Crystal  Symmetry  Functional  Formation energy [eV per atom]  measured
lithium fluoride  P6_3/mmc  r2SCAN meta-GGA  -3.13  LiF (rock-salt, Fm-3m): formation enthalpy = -146.3 kcal/mol
CsCo2Se2  I4/mmm  r2SCAN meta-GGA  -0.60  -
CaMnSi  P4/nmm  r2SCAN meta-GGA  -0.52  -
KCuCoS2  I-4m2  r2SCAN meta-GGA  -0.75  -
CrVO3  R3c  r2SCAN+U  -2.44  -
LaMnAsO  R-3m  r2SCAN+rVV10  -2.13  -
La2Mn2Co13Br2  P321  r2SCAN meta-GGA  -0.25  -
MnTa2O6  P42/mnm  r2SCAN meta-GGA  -2.89  -